Simulation summary

According to DFT-PBEsol, tetragonal AsNbZr [I4/mmm, #139] ((001) biaxial strain, ε = -0.8%) (remark: doubtful) has an E$_{strain}$ of 2.364 meV per atom.
According to BLYP, CdCN2 [R-3m] (+1.5% uniaxial strain along [11-20], other dimensions held) has an E$_{strain}$ of 0.925 meV per atom and a uniaxial tensile stress (negative in compression) of 1.451 GPa.
According to SevenNet-l3i5 (machine-learned potential), tetragonal ordered Sn$_{0.3}$Si$_{0.7}$ [I$\bar{4}$m2, #119] (uniaxial strain ∥ [110]: +3%) has an E$_{strain}$ of 4.633 meV per atom and a uniaxial tensile stress (negative in compression) of 2.060 GPa.
According to rev-vdW-DF2, monoclinic selenium disulfide (SeS$_2$) [C2, #5] (uniaxial strain ∥ [010]: +1.5%) (remark: doubtful: it relaxed to a cell whose proportions differ from the given one's by over 8%) has an E$_{strain}$ of 0.171 meV per atom and a uniaxial tensile stress (negative in compression) of 0.166 GPa.
According to DFT (r2SCAN), tetragonal CdLiNaO$_4$Ti [I$\bar{4}$, #82] ((001)-plane biaxial strain: +3%, cell clamped out of plane) has an E$_{strain}$ of 11.44 meV per atom and a ⟨σ$_∥$⟩ (tension positive) of 4.267 GPa.
According to DFT-PBEsol, rock-salt tin selenide (uniaxial strain ∥ [111]: -3%) has an E$_{strain}$ of 3.797 meV per atom and a uniaxial tensile stress (negative in compression) of -1.438 GPa.
According to PET-MAD-S 1.6 (machine-learned potential), cristobalite-type aluminum phosphate [I$\bar{4}$, #82] (uniaxial strain ∥ [100]: +1.5%) has an E$_{strain}$ of 0.687 meV per atom and a uniaxial tensile stress (negative in compression) of 0.922 GPa.
At the DFT (r2SCAN) level, Mg3NSb [Pm-3m] (-0.8% biaxial strain in the (001) plane) shows an E$_{strain}$ of 1.242 meV per atom and a ⟨σ$_∥$⟩ (tension positive) of -1.487 GPa.
According to DFT (r2SCAN), B3 beryllium selenide ((110) biaxial strain, ε = -0.8%) has an E$_{strain}$ of 1.343 meV per atom and a ⟨σ$_∥$⟩ (tension positive) of -1.504 GPa.
According to DFT (r2SCAN), tetragonal ordered Cd$_{0.6}$Hg$_{0.4}$Se [I$\bar{4}$m2, #119] (uniaxial strain ∥ [100]: -2%) has an E$_{strain}$ of 1.548 meV per atom and a uniaxial tensile stress (negative in compression) of -0.850 GPa.
At the r2SCAN+rVV10 level, monoclinic HfPtRuSb$_2$Ti [Cc, #9] (uniaxial strain ∥ [010]: +2.4%) shows an E$_{strain}$ of 6.385 meV per atom and a uniaxial tensile stress (negative in compression) of 4.301 GPa.
According to DFT (r2SCAN), LiNbO3-type ZnTiO3 [R3c] (-1.5% biaxial strain in the (0001) plane) has an E$_{strain}$ of 5.887 meV per atom and a ⟨σ$_∥$⟩ (tension positive) of -6.190 GPa.
According to DFT (LDA), monoclinic HfPt$_2$Se$_8$Sn [P2/m, #10] (uniaxial strain ∥ [100]: -2.4%) has an E$_{strain}$ of 3.391 meV per atom and a uniaxial tensile stress (negative in compression) of -2.025 GPa.
According to CHGNet 0.3.0 (machine-learned potential), B5PAsSb3 [R3m] (+1.5% biaxial strain in the (10-10) plane, other dimensions held) has an E$_{strain}$ of 7.523 meV per atom and a ⟨σ$_∥$⟩ (tension positive) of 4.854 GPa.
At the PET-OMat-S+D3(BJ) (machine-learned potential) level, beta-gallium(II) sulfide [P6$_3$/mmc, #194] ([1$\bar{1}$00], [11$\bar{2}$0] shear strain component = +3.38%) shows an E$_{strain}$ of 3.073 meV per atom and a shear stress σ$_s$ of 1.369 GPa.
According to DFT (r2SCAN), cubic Ca$_6$Se$_8$Zr [Fm$\bar{3}$m, #225] ((111)-plane biaxial strain: +2.4%, cell clamped out of plane) has an E$_{strain}$ of 10.16 meV per atom and a ⟨σ$_∥$⟩ (tension positive) of 2.367 GPa.
According to DFT-PBEsol, tetragonal yttrium orthovanadate (YVO$_4$) [I4$_1$/amd, #141] ([001], [100] shear strain component = +4.5%) has an E$_{strain}$ of 3.806 meV per atom and a shear stress σ$_s$ of 2.062 GPa.
According to MS0, rhombohedral barium hexafluorosilicate (BaSiF$_6$) [R$\bar{3}$m, #166] (uniaxial strain ∥ [0001]: +1%) has an E$_{strain}$ of 0.228 meV per atom and a uniaxial tensile stress (negative in compression) of 1.085 GPa.
According to DFT (r2SCAN), rhombohedral Cd$_5$SSe$_5$Zn [R3, #146] ((0001) biaxial strain, ε = -0.5%) has an E$_{strain}$ of 0.384 meV per atom and a ⟨σ$_∥$⟩ (tension positive) of -0.458 GPa.
According to Stillinger-Weber (force field), Cd3Zn2S4Se [R3m] (-1.5% uniaxial strain along [11-20], other dimensions held) has an E$_{strain}$ of 2.177 meV per atom and a uniaxial tensile stress (negative in compression) of -1.976 GPa.
At the SOGGA level, wurtzite CdO [P63mc] (-1% uniaxial strain along [1-100]) shows an E$_{strain}$ of 0.209 meV per atom and a uniaxial tensile stress (negative in compression) of -0.399 GPa.
According to DFT-PBEsol, orthorhombic Se$_2$TeZn$_3$ [Imm2, #44] ((001) biaxial strain, ε = -1.5%) has an E$_{strain}$ of 2.605 meV per atom and a ⟨σ$_∥$⟩ (tension positive) of -1.173 GPa.
According to DFT-PBEsol, rhombohedral zirconium(IV) nitride (Zr$_3$N$_4$) [R$\bar{3}$m, #166] ((0001) biaxial strain, ε = +1.6%) has an E$_{strain}$ of 8.348 meV per atom and a ⟨σ$_∥$⟩ (tension positive) of 6.875 GPa.
At the WC level, 3R delafossite CuO$_2$Y ((0001)-plane biaxial strain: +2.4%, cell clamped out of plane) shows an E$_{strain}$ of 13.02 meV per atom and a ⟨σ$_∥$⟩ (tension positive) of 5.502 GPa.